{"compound": "wurtzite GaN", "space_group": "P63mc", "system": "As on Ga's site, in its lowest form at each charge", "method": "DFT-HSE06", "remark": "not checked against measurements", "lowest principal value of the force dipole tensor at defect charge q = +2, Fermi level at the top of the valence band (positive when it dilates the crystal) [eV]": -2.9, "median eigenvalue of Pij for q = +2 and EF = Ev (positive = lattice expansion) [eV]": 2.1, "elastic dipole tensor, max. principal value (q = +2, EF at VBM, > 0 for expansion) [eV]": 2.1}
{"compound": "monoclinic HfO2", "space_group": "P21/c", "system": "C on O's site next to C on O's site, in its lowest form at each charge", "method": "DFT-HSE06", "remark": "not checked against measurements", "algebraically smallest eigenvalue of Pij, the elastic dipole tensor, in the 0 charge state (positive if the crystal expands) [eV]": 0.6, "second-largest principal component of the elastic dipole tensor for charge state 0 (positive if the defect expands the lattice) [eV]": 8.5, "largest principal value of the elastic dipole tensor in charge state 0 (positive for lattice expansion) [eV]": 21.3}
{"compound": "4H-SiC", "space_group": "P63mc", "system": "B on C's site, in its lowest form at each charge", "method": "DD-r2SCAN", "remark": "not checked against measurements", "algebraically smallest eigenvalue of Pij, the elastic dipole tensor, in the 0 charge state (positive if the crystal expands) [eV]": 0.6, "second-largest principal component of the elastic dipole tensor for charge state 0 (positive if the defect expands the lattice) [eV]": 10.3, "largest principal value of the elastic dipole tensor in charge state 0 (positive for lattice expansion) [eV]": 10.3}
{"compound": "monoclinic IGZO", "space_group": "P2/m", "system": "N–Ga complex (NO–GaZn), no cation disorder, lowest-energy defect geometry at each charge", "method": "DD-r2SCAN", "remark": "not checked against measurements", "algebraically smallest eigenvalue of Pij, the elastic dipole tensor, in the 0 charge state (positive if the crystal expands) [eV]": -2.3, "second-largest principal component of the elastic dipole tensor for charge state 0 (positive if the defect expands the lattice) [eV]": -2.0, "largest principal value of the elastic dipole tensor in charge state 0 (positive for lattice expansion) [eV]": 0.9}
{"compound": "diamond cubic Si", "space_group": "Fd-3m", "system": "interstitial Ti, in its lowest form at each charge", "method": "DD-r2SCAN", "lowest principal value of the force dipole tensor at defect charge q = +2, Fermi level at the top of the valence band (positive when it dilates the crystal) [eV]": 6.5, "median eigenvalue of Pij for q = +2 and EF = Ev (positive = lattice expansion) [eV]": 6.5, "elastic dipole tensor, max. principal value (q = +2, EF at VBM, > 0 for expansion) [eV]": 7.1}
{"compound": "wurtzite AlN", "space_group": "P63mc", "system": "P on Al's site, in its lowest form at each charge", "method": "DFT-r2SCAN", "remark": "not checked against measurements", "lowest principal value of the force dipole tensor at defect charge q = +2, Fermi level at the top of the valence band (positive when it dilates the crystal) [eV]": -12.4, "median eigenvalue of Pij for q = +2 and EF = Ev (positive = lattice expansion) [eV]": -12.4, "elastic dipole tensor, max. principal value (q = +2, EF at VBM, > 0 for expansion) [eV]": 6.9}
{"compound": "β-gallium oxide", "space_group": "C2/m", "system": "Na interstitial (Na_i), lowest-energy state along the hop path", "method": "DFT-HSE06", "remark": "not checked against measurements", "lowest principal value of the force dipole tensor at defect charge q = +1, Fermi level at the top of the valence band (positive when it dilates the crystal) [eV]": 3.0, "median eigenvalue of Pij for q = +1 and EF = Ev (positive = lattice expansion) [eV]": 13.1, "elastic dipole tensor, max. principal value (q = +1, EF at VBM, > 0 for expansion) [eV]": 18.3}
{"compound": "β-Si3N4", "space_group": "P63/m", "system": "interstitial Ta, in its lowest form at each charge", "method": "DFT-r2SCAN", "remark": "the supercell may bias an open shell's anisotropy; not checked against measurements", "lowest principal value of the force dipole tensor at defect charge q = +1, Fermi level at the top of the valence band (positive when it dilates the crystal) [eV]": 0.5, "median eigenvalue of Pij for q = +1 and EF = Ev (positive = lattice expansion) [eV]": 7.9, "elastic dipole tensor, max. principal value (q = +1, EF at VBM, > 0 for expansion) [eV]": 11.2}
{"compound": "monoclinic ZrO2", "space_group": "P21/c", "system": "interstitial Ga, in the lowest form on its migration path", "method": "DFT-PBEsol", "remark": "a rival form or path lies close; not checked against measurements", "lowest principal value of the force dipole tensor at defect charge q = +1, Fermi level at the top of the valence band (positive when it dilates the crystal) [eV]": 6.6, "median eigenvalue of Pij for q = +1 and EF = Ev (positive = lattice expansion) [eV]": 14.9, "elastic dipole tensor, max. principal value (q = +1, EF at VBM, > 0 for expansion) [eV]": 18.1}